r²SCAN gives a neutral Si vacancy in Sn2GeSi3N8 in R3m (28-atom cell) an average nearest-neighbor outward relaxation at the defect site of 0.187 angstrom and a maximum host-atom displacement Δr_max of 0.295 angstrom.
PBEsol gives the (10-11) Cl6Cr2In surface in No. 162 (slab thickness = 12.7 Å) a DOS near EF (about ±0.2 eV) of 0.439 states/eV per atom, a spin polarization around the Fermi energy of 100 % and a maximum local spin moment of 3.355 Bohr magnetons.
PBEsol gives Ge2Pt2Y in No. 67 a lattice parameter a of 5.892 angstrom, a unit-cell edge length b of 5.921 angstrom and a unit-cell edge length c of 10.37 angstrom.
r²SCAN gives kesterite Cu2Se4SnZn a theoretical widest DOS gap near the Fermi level EF of 0.366 eV and a theoretical E_gap (HOMO-LUMO) of 0.083 eV. When it is measured, the band gap is 1.0 eV (direct).
SevenNet-l3i5 (machine-learned potential) predicts that a neutral Zr vacancy (site 3 of 3) in Zr3S4Te2 in P3m1 (36-atom cell, from the pure elements) (remark: doubtful: it includes the strain energy of another functional's geometry) has a ΔEf of 4.2 eV.
HSE06 predicts that the (100) Au2Pd6Pt surface in No. 12 (slab thickness = 4.2 Å) (remark: doubtful: it includes the strain energy of another functional's geometry) has a γ_surf of 1.5 J m-2.
r²SCAN gives a neutral Si monovacancy (VSi) (site 2 of 5) in C7Si5 in No. 25 (48-atom supercell, Si-rich conditions) a ΔEf of -1.0 eV.
r2SCAN+rVV10 gives a neutral Se vacancy (site 4 of 4) in Hf2ZrS2Se4 in P3m1 (36-atom cell) an average nearest-neighbor outward relaxation at the defect site of 0.057 angstrom and a maximum host-atom displacement Δr_max of 0.057 angstrom.
rMS-RPBEl gives Zn substituting for As in Ag3AsO4 in P-43n (1 in 4) a DOS near EF (about ±0.4 eV) of 0.472 states/eV per atom.
PET-OMAD-S (machine-learned potential) gives Sc2Zn in No. 62 a modulus of rigidity (Hill average) of 37.86 GPa, a Hill Young's modulus EH of 95.19 GPa, a νH of 0.257, a polycrystalline longitudinal sound velocity of 5.177 km/s, a transverse wave speed cT in a polycrystalline solid of 2.960 km/s and a Debye characteristic temperature from elastic data of 361.4 K.
HSE06 predicts that a Ni-for-Pt substitution (NiPt) in Ir3Pt in No. 12 (1 of 9 replaced) (remark: doubtful: it includes the strain energy of another functional's geometry) has a ΔE_sub of 0.0 eV.
r²SCAN predicts that Lu substituting for Nb in C15 NbCo2 in Fd-3m (1 in 8) (remark: doubtful: the cells may be in different spin or electronic states, so their differences needn't come from the stated change) has a DOS near EF (about ±0.4 eV) of 1.028 states/eV per atom and a M_tot per cell of 24.59 Bohr magnetons.